Computed values

At the r2SCAN meta-GGA level, SrMg2Au4Al [R-3m] shows an absorptive part of the interband relative permittivity at 3 eV of 7.7 and an absorptive part of the interband relative permittivity at 5 eV of 3.2. According to r2SCAN+U, BaSrVF6 (barium strontium vanadium fluoride) [P-31c] has a bulk elastic modulus of 52 GPa. According to r2SCAN meta-GGA, intermetallic Zr6RhBi [Pm-3] has an absorptive part of the interband relative permittivity at 3 eV of 10 and an absorptive part of the interband relative permittivity at 5 eV of 8.4. According to r2SCAN+U, CuFeCr2O7 [P1] has a site-projected magnetic moment of Cu of 0.66 μB and a site-projected magnetic moment of Fe of 3.89 μB.